Relaxed structures from a DFT study of the etch step *NH + HF(g) → F (held as an anion, near the surface but with no covalent bond to it) + *NH-H (HF splitting its H-F bond) on GaN(10-10), with one NH2 on each top Ga and one H on each top N

They can include metastable forms, forms that only their symmetry keeps from distorting, and reference structures, such as a clean host or a free molecule. Many lattices were held, and may come from another functional. Learned potentials proposed many of the starting structures, and made any amorphous part.

A slab (1 F, 48 Ga, 37 H and 60 N atoms), relaxed in r2SCAN+rVV10 with the first 72 atoms held:
146
Lattice="10.8451 0 0 -4.9375 9.0948 0 0 0 27.5" pbc="T T F"
H 2.153 0.94 6
H 4.947 2.454 6.001
H 7.739 3.969 6
H -0.313 5.485 6.001
H 2.476 7.003 6
H 5.271 8.517 6.001
H 4.32 0.944 6.148
H 7.113 2.458 6.148
H -0.94 3.975 6.149
H 1.854 5.49 6.149
H 4.644 7.007 6.148
H -3.407 8.523 6.148
N 1.445 0.383 6.471
N 4.237 1.899 6.471
N 7.03 3.414 6.471
N -1.023 4.93 6.472
N 1.769 6.446 6.472
N 4.561 7.962 6.471
H 8.385 1.216 7.479
H 0.332 2.733 7.479
H 3.125 4.248 7.479
H 5.918 5.764 7.479
H -2.135 7.279 7.479
H 0.656 8.796 7.479
Ga 1.394 0.711 8.309
Ga 4.186 2.227 8.309
Ga 6.979 3.743 8.309
Ga -1.074 5.258 8.309
Ga 1.718 6.775 8.31
Ga 4.51 8.29 8.309
N 8.537 0.934 8.448
N 0.484 2.45 8.448
N 3.276 3.966 8.448
N 6.068 5.481 8.448
N -1.985 6.997 8.448
N 0.807 8.513 8.448
Ga 6.809 0.778 9.312
N 3.084 0.95 9.274
Ga -1.244 2.294 9.312
N 5.876 2.466 9.274
Ga 1.548 3.81 9.312
N 8.668 3.982 9.274
Ga 4.341 5.326 9.312
N 0.615 5.498 9.275
Ga -3.712 6.841 9.312
N 3.407 7.013 9.274
Ga -0.92 8.357 9.312
N 6.199 8.529 9.274
N 7.122 0.198 11.127
Ga 2.79 1.514 11.105
N -0.93 1.714 11.127
Ga 5.582 3.03 11.106
N 1.862 3.23 11.127
Ga 8.374 4.546 11.106
N 4.654 4.745 11.127
Ga 0.321 6.062 11.106
N -3.399 6.261 11.127
Ga 3.113 7.577 11.106
N -0.607 7.777 11.128
Ga 5.905 9.093 11.105
Ga 5.421 0.001 12.048
N 1.697 0.198 12.031
Ga 8.213 1.517 12.047
N 4.489 1.714 12.031
Ga 0.16 3.033 12.048
N 7.282 3.229 12.032
Ga 2.952 4.549 12.048
N -0.771 4.745 12.031
Ga 5.745 6.064 12.048
N 2.021 6.261 12.031
Ga -2.309 7.58 12.048
N 4.813 7.777 12.031
Ga 1.386 0.758 13.865
N 8.521 0.957 13.879
Ga 4.188 2.276 13.866
N 0.461 2.473 13.882
Ga 6.979 3.793 13.868
N 3.257 3.988 13.882
Ga -1.074 5.303 13.868
N 6.048 5.507 13.882
Ga 1.718 6.821 13.868
N -2.008 7.014 13.876
Ga 4.511 8.336 13.87
N 0.79 8.536 13.879
Ga 6.822 0.765 14.796
N 3.09 0.952 14.774
Ga 9.608 2.275 14.814
N 5.889 2.477 14.793
Ga 1.559 3.784 14.812
N -2.165 3.99 14.798
Ga 4.35 5.303 14.813
N 0.629 5.5 14.795
Ga 7.138 6.824 14.812
N 3.417 7.018 14.796
Ga -0.919 8.333 14.786
N 6.206 8.538 14.804
Ga -0.009 0.027 16.634
N 7.131 0.2 16.633
Ga 2.779 1.531 16.596
N 9.903 1.721 16.647
Ga 5.572 3.068 16.619
N 1.858 3.23 16.646
Ga 8.365 4.562 16.623
N 4.648 4.76 16.646
Ga 0.312 6.064 16.615
N -3.395 6.265 16.641
Ga 3.119 7.595 16.617
N -0.609 7.764 16.617
N 4.505 1.7 17.436
Ga 5.416 0.003 17.472
N 1.722 0.174 17.485
N 7.291 3.212 17.504
N -0.754 4.713 17.515
N 2.035 6.242 17.502
N 4.83 7.758 17.51
Ga 8.227 1.5 17.621
Ga 0.191 2.988 17.634
Ga 2.977 4.504 17.633
Ga 5.769 6.03 17.626
Ga -2.294 7.553 17.598
H 1.583 0.504 18.446
H 4.246 1.824 18.44
H 7.095 3.61 18.435
H -0.916 5.082 18.457
H 1.886 6.544 18.465
H 4.619 8.074 18.462
N 8.406 0.86 19.397
N 0.421 2.294 19.37
N 3.315 4.185 19.445
N 6.135 5.385 19.354
N -1.856 7.055 19.374
N 0.567 8.739 19.415
H 0.166 7.822 19.639
H 9.387 0.957 19.67
H 1.391 2.295 19.687
H 3.417 3.203 19.718
H 5.27 4.946 19.691
H -2.45 6.297 19.706
H 4.796 0.357 19.807
H 1.51 8.851 19.795
F 3.571 1.263 19.875
H 6.347 6.126 20.017
H -2.017 7.84 20.005
H 7.904 1.453 20.056
H -0.107 2.791 20.082
H 2.607 4.577 20.058

A slab (1 F, 48 Ga, 37 H and 60 N atoms), relaxed in r2SCAN+rVV10 with the first 72 atoms held:
146
Lattice="10.8451 0 0 -4.9375 9.0948 0 0 0 27.5" pbc="T T F"
H 2.153 0.94 6
H 4.947 2.454 6.001
H 7.739 3.969 6
H -0.313 5.485 6.001
H 2.476 7.003 6
H 5.271 8.517 6.001
H 4.32 0.944 6.148
H 7.113 2.458 6.148
H -0.94 3.975 6.149
H 1.854 5.49 6.149
H 4.644 7.007 6.148
H -3.407 8.523 6.148
N 1.445 0.383 6.471
N 4.237 1.899 6.471
N 7.03 3.414 6.471
N -1.023 4.93 6.472
N 1.769 6.446 6.472
N 4.561 7.962 6.471
H 8.385 1.216 7.479
H 0.332 2.733 7.479
H 3.125 4.248 7.479
H 5.918 5.764 7.479
H -2.135 7.279 7.479
H 0.656 8.796 7.479
Ga 1.394 0.711 8.309
Ga 4.186 2.227 8.309
Ga 6.979 3.743 8.309
Ga -1.074 5.258 8.309
Ga 1.718 6.775 8.31
Ga 4.51 8.29 8.309
N 8.537 0.934 8.448
N 0.484 2.45 8.448
N 3.276 3.966 8.448
N 6.068 5.481 8.448
N -1.985 6.997 8.448
N 0.807 8.513 8.448
Ga 6.809 0.778 9.312
N 3.084 0.95 9.274
Ga -1.244 2.294 9.312
N 5.876 2.466 9.274
Ga 1.548 3.81 9.312
N 8.668 3.982 9.274
Ga 4.341 5.326 9.312
N 0.615 5.498 9.275
Ga -3.712 6.841 9.312
N 3.407 7.013 9.274
Ga -0.92 8.357 9.312
N 6.199 8.529 9.274
N 7.122 0.198 11.127
Ga 2.79 1.514 11.105
N -0.93 1.714 11.127
Ga 5.582 3.03 11.106
N 1.862 3.23 11.127
Ga 8.374 4.546 11.106
N 4.654 4.745 11.127
Ga 0.321 6.062 11.106
N -3.399 6.261 11.127
Ga 3.113 7.577 11.106
N -0.607 7.777 11.128
Ga 5.905 9.093 11.105
Ga 5.421 0.001 12.048
N 1.697 0.198 12.031
Ga 8.213 1.517 12.047
N 4.489 1.714 12.031
Ga 0.16 3.033 12.048
N 7.282 3.229 12.032
Ga 2.952 4.549 12.048
N -0.771 4.745 12.031
Ga 5.745 6.064 12.048
N 2.021 6.261 12.031
Ga -2.309 7.58 12.048
N 4.813 7.777 12.031
Ga 1.396 0.758 13.868
N 8.514 0.952 13.876
Ga 4.189 2.274 13.869
N 0.467 2.473 13.879
Ga 6.971 3.788 13.866
N 3.26 3.988 13.878
Ga -1.073 5.308 13.866
N 6.046 5.504 13.882
Ga 1.719 6.825 13.868
N -2.005 7.021 13.882
Ga 4.508 8.334 13.867
N 0.788 8.538 13.882
Ga 6.818 0.759 14.814
N 3.095 0.955 14.795
Ga 9.603 2.272 14.787
N 5.883 2.473 14.804
Ga 1.561 3.797 14.795
N 8.674 3.984 14.775
Ga 4.349 5.303 14.814
N 0.628 5.508 14.792
Ga 7.141 6.819 14.81
N 3.42 7.02 14.798
Ga -0.91 8.334 14.813
N -4.634 8.534 14.793
Ga 10.833 0.003 16.613
N 7.128 0.204 16.644
Ga 2.795 1.533 16.614
N 9.912 1.701 16.618
Ga 5.578 3.059 16.632
N 1.871 3.232 16.631
Ga 8.365 4.564 16.598
N 4.64 4.751 16.647
Ga 0.309 6.096 16.62
N 7.441 6.263 16.644
Ga 3.105 7.596 16.621
N -0.614 7.79 16.645
N -0.756 4.728 17.439
N 1.71 0.182 17.498
N 4.508 1.693 17.51
Ga 0.157 3.03 17.476
N 7.307 3.207 17.487
N 2.028 6.248 17.501
N 4.83 7.745 17.513
Ga 8.229 1.493 17.605
Ga 2.961 4.538 17.614
Ga 5.772 6.019 17.63
Ga -2.288 7.541 17.63
Ga 0.511 9.055 17.626
H 7.144 3.551 18.441
H 1.831 6.645 18.431
H 1.56 0.483 18.462
H 4.306 1.999 18.465
H -1.005 4.85 18.451
H 4.67 8.113 18.456
N 8.677 0.987 19.374
N 0.284 2.683 19.415
N 3.096 3.938 19.409
N 6.036 5.304 19.351
N -1.957 7.236 19.445
N 0.874 8.409 19.354
H 8.077 0.239 19.713
H -0.094 1.765 19.662
H 4.076 3.926 19.695
H 6.988 5.417 19.697
H -1.81 6.262 19.727
H 0 7.99 19.698
H 1.239 2.824 19.76
H -0.42 3.403 19.815
F -1.591 4.341 19.915
H 6.043 0.053 20.013
H 8.537 1.773 20.01
H 2.656 4.604 20.042
H 5.425 5.69 20.065
H -2.682 7.604 20.053

A slab (1 F, 48 Ga, 37 H and 60 N atoms), relaxed in r2SCAN+rVV10 with the first 72 atoms held:
146
Lattice="10.8451 0 0 -4.9375 9.0948 0 0 0 27.5" pbc="T T F"
H 2.153 0.94 6
H 4.947 2.454 6.001
H 7.739 3.969 6
H -0.313 5.485 6.001
H 2.476 7.003 6
H 5.271 8.517 6.001
H 4.32 0.944 6.148
H 7.113 2.458 6.148
H -0.94 3.975 6.149
H 1.854 5.49 6.149
H 4.644 7.007 6.148
H -3.407 8.523 6.148
N 1.445 0.383 6.471
N 4.237 1.899 6.471
N 7.03 3.414 6.471
N -1.023 4.93 6.472
N 1.769 6.446 6.472
N 4.561 7.962 6.471
H 8.385 1.216 7.479
H 0.332 2.733 7.479
H 3.125 4.248 7.479
H 5.918 5.764 7.479
H -2.135 7.279 7.479
H 0.656 8.796 7.479
Ga 1.394 0.711 8.309
Ga 4.186 2.227 8.309
Ga 6.979 3.743 8.309
Ga -1.074 5.258 8.309
Ga 1.718 6.775 8.31
Ga 4.51 8.29 8.309
N 8.537 0.934 8.448
N 0.484 2.45 8.448
N 3.276 3.966 8.448
N 6.068 5.481 8.448
N -1.985 6.997 8.448
N 0.807 8.513 8.448
Ga 6.809 0.778 9.312
N 3.084 0.95 9.274
Ga -1.244 2.294 9.312
N 5.876 2.466 9.274
Ga 1.548 3.81 9.312
N 8.668 3.982 9.274
Ga 4.341 5.326 9.312
N 0.615 5.498 9.275
Ga -3.712 6.841 9.312
N 3.407 7.013 9.274
Ga -0.92 8.357 9.312
N 6.199 8.529 9.274
N 7.122 0.198 11.127
Ga 2.79 1.514 11.105
N -0.93 1.714 11.127
Ga 5.582 3.03 11.106
N 1.862 3.23 11.127
Ga 8.374 4.546 11.106
N 4.654 4.745 11.127
Ga 0.321 6.062 11.106
N -3.399 6.261 11.127
Ga 3.113 7.577 11.106
N -0.607 7.777 11.128
Ga 5.905 9.093 11.105
Ga 5.421 0.001 12.048
N 1.697 0.198 12.031
Ga 8.213 1.517 12.047
N 4.489 1.714 12.031
Ga 0.16 3.033 12.048
N 7.282 3.229 12.032
Ga 2.952 4.549 12.048
N -0.771 4.745 12.031
Ga 5.745 6.064 12.048
N 2.021 6.261 12.031
Ga -2.309 7.58 12.048
N 4.813 7.777 12.031
Ga 1.397 0.759 13.866
N 8.515 0.956 13.878
Ga 4.185 2.275 13.867
N 0.466 2.471 13.877
Ga 6.979 3.788 13.869
N 3.253 3.987 13.88
Ga -1.072 5.309 13.866
N 6.048 5.502 13.883
Ga 1.714 6.822 13.869
N -2.005 7.02 13.881
Ga 4.509 8.338 13.865
N 0.784 8.535 13.88
Ga 6.813 0.76 14.803
N 3.097 0.958 14.794
Ga -1.236 2.278 14.8
N 5.881 2.476 14.798
Ga 1.552 3.791 14.806
N -2.163 3.993 14.784
Ga 4.346 5.299 14.801
N 0.623 5.507 14.802
Ga -3.7 6.817 14.807
N 3.42 7.016 14.789
Ga -0.914 8.334 14.814
N 6.213 8.529 14.787
Ga -0.004 0.026 16.6
N 7.108 0.194 16.627
Ga 2.78 1.536 16.614
N 9.914 1.712 16.622
Ga 5.58 3.049 16.63
N 1.858 3.235 16.635
Ga 8.375 4.545 16.618
N 4.639 4.748 16.647
Ga 0.298 6.083 16.631
Ga 3.093 7.601 16.603
N -0.629 7.777 16.645
N 7.444 6.253 16.655
N 1.71 0.182 17.49
N 4.502 1.692 17.506
N 7.301 3.189 17.466
N -0.752 4.712 17.503
Ga 5.744 6.056 17.54
N 2.03 6.254 17.496
N 4.824 7.765 17.491
Ga 8.225 1.476 17.581
Ga 0.172 2.985 17.607
Ga 2.936 4.532 17.595
Ga -2.308 7.557 17.637
Ga 0.496 9.049 17.611
H 1.519 0.578 18.421
H 1.837 6.648 18.428
H 4.651 8.154 18.426
H 4.348 2.011 18.465
H 7.333 3.519 18.452
H -0.995 4.961 18.468
N 8.571 0.874 19.337
N 0.553 2.298 19.325
N 0.819 8.384 19.344
N 3.276 4.087 19.414
N 5.861 5.524 19.434
N -2 7.121 19.429
H 7.878 0.187 19.627
H -0.212 1.683 19.607
H 5.067 4.887 19.636
H 6.805 5.021 19.648
H -0.012 7.852 19.628
H 2.826 3.206 19.657
F 8.084 4.356 19.741
H -2.254 6.173 19.719
H 5.881 0.014 20.047
H 8.511 1.644 20.002
H 0.592 3.022 20.038
H 2.843 4.77 20.034
H 5.796 6.324 20.057
H -2.379 7.779 20.101

A slab (1 F, 48 Ga, 37 H and 60 N atoms), relaxed in r2SCAN+rVV10 with the first 72 atoms held:
146
Lattice="10.8451 0 0 -4.9375 9.0948 0 0 0 27.5" pbc="T T F"
H 2.153 0.94 6
H 4.947 2.454 6.001
H 7.739 3.969 6
H -0.313 5.485 6.001
H 2.476 7.003 6
H 5.271 8.517 6.001
H 4.32 0.944 6.148
H 7.113 2.458 6.148
H -0.94 3.975 6.149
H 1.854 5.49 6.149
H 4.644 7.007 6.148
H -3.407 8.523 6.148
N 1.445 0.383 6.471
N 4.237 1.899 6.471
N 7.03 3.414 6.471
N -1.023 4.93 6.472
N 1.769 6.446 6.472
N 4.561 7.962 6.471
H 8.385 1.216 7.479
H 0.332 2.733 7.479
H 3.125 4.248 7.479
H 5.918 5.764 7.479
H -2.135 7.279 7.479
H 0.656 8.796 7.479
Ga 1.394 0.711 8.309
Ga 4.186 2.227 8.309
Ga 6.979 3.743 8.309
Ga -1.074 5.258 8.309
Ga 1.718 6.775 8.31
Ga 4.51 8.29 8.309
N 8.537 0.934 8.448
N 0.484 2.45 8.448
N 3.276 3.966 8.448
N 6.068 5.481 8.448
N -1.985 6.997 8.448
N 0.807 8.513 8.448
Ga 6.809 0.778 9.312
N 3.084 0.95 9.274
Ga -1.244 2.294 9.312
N 5.876 2.466 9.274
Ga 1.548 3.81 9.312
N 8.668 3.982 9.274
Ga 4.341 5.326 9.312
N 0.615 5.498 9.275
Ga -3.712 6.841 9.312
N 3.407 7.013 9.274
Ga -0.92 8.357 9.312
N 6.199 8.529 9.274
N 7.122 0.198 11.127
Ga 2.79 1.514 11.105
N -0.93 1.714 11.127
Ga 5.582 3.03 11.106
N 1.862 3.23 11.127
Ga 8.374 4.546 11.106
N 4.654 4.745 11.127
Ga 0.321 6.062 11.106
N -3.399 6.261 11.127
Ga 3.113 7.577 11.106
N -0.607 7.777 11.128
Ga 5.905 9.093 11.105
Ga 5.421 0.001 12.048
N 1.697 0.198 12.031
Ga 8.213 1.517 12.047
N 4.489 1.714 12.031
Ga 0.16 3.033 12.048
N 7.282 3.229 12.032
Ga 2.952 4.549 12.048
N -0.771 4.745 12.031
Ga 5.745 6.064 12.048
N 2.021 6.261 12.031
Ga -2.309 7.58 12.048
N 4.813 7.777 12.031
Ga 1.386 0.757 13.865
N 8.521 0.957 13.878
Ga 4.186 2.275 13.866
N 0.46 2.472 13.882
Ga 6.978 3.793 13.868
N 3.256 3.988 13.881
Ga -1.075 5.303 13.867
N 6.048 5.506 13.883
Ga 1.718 6.821 13.868
N -2.009 7.014 13.876
Ga 4.51 8.336 13.869
N 0.789 8.535 13.879
Ga 6.822 0.765 14.794
N 3.089 0.952 14.776
Ga 9.607 2.275 14.813
N 5.888 2.476 14.791
Ga 1.558 3.783 14.811
N -2.166 3.99 14.797
Ga 4.35 5.301 14.813
N 0.628 5.5 14.794
Ga 7.138 6.824 14.813
N 3.418 7.017 14.795
Ga -0.92 8.334 14.787
N 6.205 8.537 14.803
Ga -0.008 0.026 16.632
N 7.132 0.199 16.63
Ga 2.778 1.53 16.599
N 9.902 1.719 16.646
Ga 5.569 3.063 16.619
N 1.857 3.229 16.644
Ga 8.364 4.562 16.622
N 4.647 4.757 16.646
Ga 0.31 6.064 16.614
N -3.395 6.266 16.643
Ga 3.117 7.593 16.615
N -0.61 7.764 16.618
N 4.503 1.697 17.438
Ga 5.417 0.001 17.474
N 1.721 0.172 17.487
N 7.288 3.212 17.5
N -0.755 4.711 17.513
N 2.033 6.24 17.498
N 4.829 7.757 17.509
Ga 8.224 1.503 17.613
Ga 0.19 2.986 17.632
Ga 2.976 4.504 17.631
Ga 5.77 6.025 17.625
Ga -2.293 7.553 17.604
H 1.559 0.515 18.442
H 4.253 1.817 18.449
H 7.092 3.61 18.431
H -0.915 5.08 18.456
H 1.883 6.543 18.461
H 4.629 8.063 18.465
N 8.36 0.906 19.409
N 0.457 2.269 19.352
N 3.3 4.204 19.448
N 6.133 5.378 19.354
N -1.844 7.045 19.372
N 0.608 8.748 19.413
H 9.34 0.898 19.692
H 1.413 2.366 19.692
H 3.459 3.23 19.727
H 5.26 4.961 19.701
H -2.446 6.298 19.711
H 0.236 7.828 19.66
H 4.839 0.368 19.815
H 1.564 8.891 19.756
F 3.655 1.299 19.902
H 7.921 1.576 20.04
H 2.553 4.548 20.044
H 6.367 6.117 20.011
H -1.981 7.83 20.009
H -0.145 2.66 20.07

A slab (1 F, 48 Ga, 37 H and 60 N atoms), relaxed in r2SCAN+rVV10 with the first 72 atoms held:
146
Lattice="10.8451 0 0 -4.9375 9.0948 0 0 0 27.5" pbc="T T F"
H 2.153 0.94 6
H 4.947 2.454 6.001
H 7.739 3.969 6
H -0.313 5.485 6.001
H 2.476 7.003 6
H 5.271 8.517 6.001
H 4.32 0.944 6.148
H 7.113 2.458 6.148
H -0.94 3.975 6.149
H 1.854 5.49 6.149
H 4.644 7.007 6.148
H -3.407 8.523 6.148
N 1.445 0.383 6.471
N 4.237 1.899 6.471
N 7.03 3.414 6.471
N -1.023 4.93 6.472
N 1.769 6.446 6.472
N 4.561 7.962 6.471
H 8.385 1.216 7.479
H 0.332 2.733 7.479
H 3.125 4.248 7.479
H 5.918 5.764 7.479
H -2.135 7.279 7.479
H 0.656 8.796 7.479
Ga 1.394 0.711 8.309
Ga 4.186 2.227 8.309
Ga 6.979 3.743 8.309
Ga -1.074 5.258 8.309
Ga 1.718 6.775 8.31
Ga 4.51 8.29 8.309
N 8.537 0.934 8.448
N 0.484 2.45 8.448
N 3.276 3.966 8.448
N 6.068 5.481 8.448
N -1.985 6.997 8.448
N 0.807 8.513 8.448
Ga 6.809 0.778 9.312
N 3.084 0.95 9.274
Ga -1.244 2.294 9.312
N 5.876 2.466 9.274
Ga 1.548 3.81 9.312
N 8.668 3.982 9.274
Ga 4.341 5.326 9.312
N 0.615 5.498 9.275
Ga -3.712 6.841 9.312
N 3.407 7.013 9.274
Ga -0.92 8.357 9.312
N 6.199 8.529 9.274
N 7.122 0.198 11.127
Ga 2.79 1.514 11.105
N -0.93 1.714 11.127
Ga 5.582 3.03 11.106
N 1.862 3.23 11.127
Ga 8.374 4.546 11.106
N 4.654 4.745 11.127
Ga 0.321 6.062 11.106
N -3.399 6.261 11.127
Ga 3.113 7.577 11.106
N -0.607 7.777 11.128
Ga 5.905 9.093 11.105
Ga 5.421 0.001 12.048
N 1.697 0.198 12.031
Ga 8.213 1.517 12.047
N 4.489 1.714 12.031
Ga 0.16 3.033 12.048
N 7.282 3.229 12.032
Ga 2.952 4.549 12.048
N -0.771 4.745 12.031
Ga 5.745 6.064 12.048
N 2.021 6.261 12.031
Ga -2.309 7.58 12.048
N 4.813 7.777 12.031
Ga 1.395 0.76 13.866
N 8.514 0.955 13.878
Ga 4.188 2.276 13.866
N 0.464 2.473 13.88
Ga 6.977 3.791 13.869
N 3.257 3.989 13.882
Ga -1.074 5.308 13.866
N 6.044 5.502 13.882
Ga 1.719 6.822 13.87
N -2.006 7.021 13.878
Ga 4.506 8.336 13.866
N 0.789 8.536 13.878
Ga 6.817 0.755 14.809
N 3.096 0.958 14.79
Ga 9.604 2.275 14.797
N 5.886 2.472 14.798
Ga 1.556 3.793 14.803
N -2.166 3.991 14.791
Ga 4.349 5.303 14.816
N 0.625 5.505 14.792
Ga 7.139 6.822 14.801
N 3.42 7.02 14.8
Ga -0.91 8.336 14.805
N 6.208 8.535 14.787
Ga 10.827 0.013 16.604
N 7.111 0.202 16.641
Ga 2.794 1.54 16.609
N 9.899 1.709 16.626
Ga 5.575 3.044 16.622
N 1.862 3.233 16.637
Ga -2.476 4.571 16.616
Ga 0.305 6.082 16.619
N 7.435 6.262 16.628
Ga 3.099 7.601 16.623
N -0.616 7.782 16.631
N 4.645 4.741 16.655
N 1.711 0.18 17.47
N 4.506 1.691 17.514
N 7.303 3.209 17.494
N -0.756 4.713 17.493
N 2.026 6.246 17.488
N 4.833 7.75 17.508
Ga 8.217 1.483 17.602
Ga 0.169 2.997 17.553
Ga 2.954 4.53 17.613
Ga 5.761 6.025 17.608
Ga -2.302 7.543 17.59
Ga 0.49 9.049 17.622
H 1.527 0.471 18.431
H 4.283 2.056 18.448
H 7.15 3.587 18.435
H 1.851 6.585 18.441
H 4.661 8.124 18.449
H -0.868 5.051 18.459
N 6.173 5.376 19.339
N -1.981 6.976 19.337
N 8.57 0.885 19.361
N 0.391 2.501 19.393
N 3.163 3.936 19.396
N 0.856 8.404 19.352
H 7.889 0.169 19.62
H 1.342 2.239 19.642
H 5.584 4.61 19.649
H 0.205 7.662 19.616
H -0.241 1.747 19.663
H -2.61 6.247 19.662
H 2.282 4.097 19.888
H 3.801 4.556 19.889
H 0.23 3.764 20.043
H 5.742 0.008 20.088
H 8.488 1.612 20.067
H 6.148 6.072 20.078
H -1.907 7.678 20.063
F 0.25 4.762 20.343

A slab (1 F, 48 Ga, 37 H and 60 N atoms), relaxed in r2SCAN+rVV10 with the first 72 atoms held:
146
Lattice="10.8451 0 0 -4.9375 9.0948 0 0 0 27.5" pbc="T T F"
H 2.153 0.94 6
H 4.947 2.454 6.001
H 7.739 3.969 6
H -0.313 5.485 6.001
H 2.476 7.003 6
H 5.271 8.517 6.001
H 4.32 0.944 6.148
H 7.113 2.458 6.148
H -0.94 3.975 6.149
H 1.854 5.49 6.149
H 4.644 7.007 6.148
H -3.407 8.523 6.148
N 1.445 0.383 6.471
N 4.237 1.899 6.471
N 7.03 3.414 6.471
N -1.023 4.93 6.472
N 1.769 6.446 6.472
N 4.561 7.962 6.471
H 8.385 1.216 7.479
H 0.332 2.733 7.479
H 3.125 4.248 7.479
H 5.918 5.764 7.479
H -2.135 7.279 7.479
H 0.656 8.796 7.479
Ga 1.394 0.711 8.309
Ga 4.186 2.227 8.309
Ga 6.979 3.743 8.309
Ga -1.074 5.258 8.309
Ga 1.718 6.775 8.31
Ga 4.51 8.29 8.309
N 8.537 0.934 8.448
N 0.484 2.45 8.448
N 3.276 3.966 8.448
N 6.068 5.481 8.448
N -1.985 6.997 8.448
N 0.807 8.513 8.448
Ga 6.809 0.778 9.312
N 3.084 0.95 9.274
Ga -1.244 2.294 9.312
N 5.876 2.466 9.274
Ga 1.548 3.81 9.312
N 8.668 3.982 9.274
Ga 4.341 5.326 9.312
N 0.615 5.498 9.275
Ga -3.712 6.841 9.312
N 3.407 7.013 9.274
Ga -0.92 8.357 9.312
N 6.199 8.529 9.274
N 7.122 0.198 11.127
Ga 2.79 1.514 11.105
N -0.93 1.714 11.127
Ga 5.582 3.03 11.106
N 1.862 3.23 11.127
Ga 8.374 4.546 11.106
N 4.654 4.745 11.127
Ga 0.321 6.062 11.106
N -3.399 6.261 11.127
Ga 3.113 7.577 11.106
N -0.607 7.777 11.128
Ga 5.905 9.093 11.105
Ga 5.421 0.001 12.048
N 1.697 0.198 12.031
Ga 8.213 1.517 12.047
N 4.489 1.714 12.031
Ga 0.16 3.033 12.048
N 7.282 3.229 12.032
Ga 2.952 4.549 12.048
N -0.771 4.745 12.031
Ga 5.745 6.064 12.048
N 2.021 6.261 12.031
Ga -2.309 7.58 12.048
N 4.813 7.777 12.031
Ga 1.395 0.759 13.867
N 8.515 0.956 13.879
Ga 4.188 2.275 13.866
N 0.464 2.472 13.882
Ga 6.977 3.79 13.866
N 3.255 3.986 13.881
Ga -1.072 5.307 13.868
N 6.046 5.503 13.877
Ga 1.719 6.821 13.869
N -2.005 7.02 13.879
Ga 4.506 8.338 13.867
N 0.788 8.534 13.878
Ga 6.817 0.753 14.809
N 3.098 0.954 14.796
Ga 9.604 2.276 14.802
N 5.888 2.469 14.791
Ga 1.558 3.788 14.808
N 8.678 3.99 14.788
Ga 4.348 5.306 14.806
N 0.629 5.502 14.795
Ga 7.137 6.822 14.802
N 3.418 7.021 14.799
Ga -0.908 8.331 14.807
N 6.208 8.538 14.79
Ga 10.824 0.019 16.607
N 7.112 0.198 16.64
Ga 2.794 1.529 16.614
N 9.896 1.715 16.637
Ga 5.577 3.053 16.61
N 1.86 3.22 16.648
Ga -2.482 4.571 16.611
N 4.645 4.745 16.63
Ga 0.315 6.075 16.623
N 7.43 6.263 16.627
Ga 3.101 7.595 16.626
N -0.612 7.775 16.635
N 1.712 0.173 17.483
N 4.516 1.687 17.506
N 7.294 3.218 17.494
N -0.763 4.718 17.483
N 2.043 6.228 17.502
N 4.83 7.759 17.504
Ga 8.205 1.492 17.606
Ga 0.163 3.008 17.569
Ga 2.969 4.512 17.609
Ga 5.755 6.024 17.609
Ga -2.3 7.531 17.591
Ga 0.496 9.043 17.618
H 1.522 0.449 18.447
H 7.106 3.605 18.429
H -0.895 5.08 18.438
H 4.373 2.057 18.45
H 1.853 6.559 18.456
H 4.666 8.108 18.453
N 6.072 5.36 19.342
N -2.013 6.899 19.321
N 8.518 0.937 19.387
N 0.315 2.616 19.443
N 3.374 3.935 19.369
N 0.852 8.398 19.35
H 7.901 0.155 19.609
H 2.832 3.11 19.609
H 5.299 4.744 19.609
H -2.71 6.236 19.644
H 0.251 7.619 19.618
H -0.46 2.011 19.728
H 1.155 2.123 19.728
H 0.432 3.986 20.002
H 3.028 4.625 20.035
H 8.282 1.656 20.068
H 6.126 6.078 20.058
H -1.821 7.557 20.065
H 0.797 9.083 20.097
F 0.58 4.977 20.217
